Computed values

hydroxylated wurtzite ZnO(0001) with a bridging OH density of 5.6 × 10¹⁴ cm⁻², surface Zn atom (bonded to 3 O, and to Cl of the adsorbate; 1.3 Å below the adsorbate-free surface's top heavy atom; one of 2 alike) beside reacted AlCl3 (split into AlCl2 (on O and Zn) and Cl (on Zn)), adsorption density 0.92 nm⁻² by PBEsol ΔSCF on r²SCAN+rVV10 geometries (remark: its lab check passed, but had no case like this; the slab has an unscreened polarization field; the slab's own field lowers the top's lines by roughly 0.2 eV against the substrate's; other products may be lower) -> Zn 2p3/2 BE shift from the substrate signal 0.37 eV